First-principles data

Task: estimate the HSE06+D3 result for cubic BaZrO3 [Pm-3m, cubic] (remark: the highest of several).
Answer: LO phonon frequency at Γ 724 cm^-1

Q: What does r²SCAN+D3 give for spinel ZnCo2O4 (remark: the highest of several)?
A: The LO phonon frequency at Γ is 707 cm^-1.

Task: estimate the PBE+D3 result for orthorhombic Sb2Se3 [Pnma, orthorhombic] (remark: the highest of several in any direction).
Answer: LO phonon frequency at Γ 215 cm^-1

Q: What does r²SCAN+U give for FeSb2O4 [P42/mbc] (remark: the highest of several in any direction; with HSE06's ε∞)?
A: The LO phonon frequency at Γ is 713 cm^-1.

Task: estimate the r²SCAN0 result for orthorhombic KNb3O8 [Cmcm, orthorhombic] (remark: the highest of several in any direction).
Answer: LO phonon frequency at Γ 1050 cm^-1

Task: estimate the revPBE+D3 result for LiYF4 [I41/a] (remark: the highest of several in any direction).
Answer: LO phonon frequency at Γ 566 cm^-1

Task: estimate the PBE0 result for MnTiO3-I (remark: the highest of several in any direction).
Answer: LO phonon frequency at Γ 771 cm^-1

Task: estimate the r²SCAN+D3 result for xenotime TbPO4 (remark: the highest of several in any direction).
Answer: LO phonon frequency at Γ 1189 cm^-1

Q: What does revPBE+D3 give for Cs2AgBiBr6 double perovskite (remark: the highest of several)?
A: The LO phonon frequency at Γ is 173 cm^-1.

Task: estimate the BLYP result for orthorhombic ZrSnS3 [Pnma, orthorhombic] (remark: it relaxed far from the starting structure; the highest of several in any direction).
Answer: LO phonon frequency at Γ 309 cm^-1

Task: estimate the r2SCAN meta-GGA result for NaNO2 [Imm2] (remark: the highest of several in any direction).
Answer: LO phonon frequency at Γ 1382 cm^-1

Task: estimate the BLYP result for rhombohedral CrBr3 (remark: it relaxed far from the starting structure; the highest of several in any direction).
Answer: LO phonon frequency at Γ 278 cm^-1

Q: What does PBE0 give for inverse spinel MgFe2O4 [Imma, orthorhombic] (remark: the highest of several in any direction)?
A: The LO phonon frequency at Γ is 739 cm^-1.

Q: What does r²SCAN+D4 give for xenotime YbPO4 (remark: the highest of several in any direction; with HSE06's ε∞)?
A: The LO phonon frequency at Γ is 1218 cm^-1.

Q: What does DFT (PBE) give for wurtzite GaN [P63mc] (remark: the highest of several in any direction)?
A: The LO phonon frequency at Γ is 696 cm^-1.
Measurements on it find a zone-centre LO phonon of 740 cm⁻¹ (wurtzite, single crystal, 298 K, E1, Raman scattering).

Q: What does revPBE+D3 give for Ag2MoO4 [Fd-3m] (remark: D3 may have made this false; the highest of several)?
A: The LO phonon frequency at Γ is 841 cm^-1.

Q: What does RPBE give for wurtzite CdS [P63mc] (remark: the highest of several in any direction)?
A: The LO phonon frequency at Γ is 270 cm^-1.
Measurements on it find a zone-centre LO phonon of 305 cm⁻¹ (wurtzite, A1, approximate).

Q: What does DFT-LDA give for ilmenite NiTiO3 [R-3, rhombohedral] (remark: the highest of several in any direction)?
A: The LO phonon frequency at Γ is 660 cm^-1.

Q: What does PBE0 give for tetragonal Na3PS4 [P-42_1c, tetragonal] (remark: the highest of several in any direction)?
A: The LO phonon frequency at Γ is 581 cm^-1.

Q: What does DFT-LDA give for rhombohedral RbClO3 [R3m, rhombohedral] (remark: the highest of several in any direction)?
A: The LO phonon frequency at Γ is 1019 cm^-1.

Task: estimate the HSEsol result for tetragonal Ca12Al14O33 [I-4, tetragonal] (remark: the highest of several in any direction).
Answer: LO phonon frequency at Γ 948 cm^-1

Q: What does DFT-LDA give for kyawthuite (BiSbO4) (remark: the highest of several in any direction)?
A: The LO phonon frequency at Γ is 737 cm^-1.

Q: What does AM05 give for rock salt AgF (remark: the same as its TO mode, since it is a metal in this method)?
A: The LO phonon frequency at Γ is 174 cm^-1.
When it is measured, the zone-centre LO phonon is 320 cm⁻¹ (NaCl structure).

Task: estimate the RPBE result for wolframite-type MgWO4 [P2/c, monoclinic] (remark: the highest of several in any direction).
Answer: LO phonon frequency at Γ 871 cm^-1

Task: estimate the vdW-DF2 result for fluorite EuF2 (remark: the same as its TO mode, since it is a metal in this method).
Answer: LO phonon frequency at Γ 169 cm^-1
As measured, EuF2 (Fm-3m) has a zone-centre LO phonon of 347 cm⁻¹ (fluorite, 298 K).

Task: estimate the r2SCAN meta-GGA result for scheelite-type SrMoO4 (remark: the highest of several in any direction).
Answer: LO phonon frequency at Γ 917 cm^-1

Q: What does DFT-LDA give for monoclinic Li3NiCoMnO6 [C2, monoclinic] (remark: the highest of several in any direction)?
A: The LO phonon frequency at Γ is 626 cm^-1.

Q: What does r²SCAN+rVV10 give for α-KYbW2O8 (remark: the highest of several in any direction; with HSE06's ε∞)?
A: The LO phonon frequency at Γ is 951 cm^-1.

Q: What does HSE06 hybrid DFT give for stibnite Sb2S3 (remark: the highest of several in any direction)?
A: The LO phonon frequency at Γ is 364 cm^-1.

Q: What does RPBE give for wurtzite CdSe [P6_3mc, hexagonal] (remark: the highest of several in any direction)?
A: The LO phonon frequency at Γ is 183 cm^-1.
In experiments on it, the zone-centre LO phonon is 210 cm⁻¹ (hexagonal, 298 K).

Task: estimate the PBE+D3 result for chalcostibite CuSbS2 (remark: the highest of several in any direction).
Answer: LO phonon frequency at Γ 347 cm^-1

Task: estimate the r²SCAN+D3 result for orthorhombic K3SbS4 [Cmc2_1, orthorhombic] (remark: the highest of several in any direction).
Answer: LO phonon frequency at Γ 390 cm^-1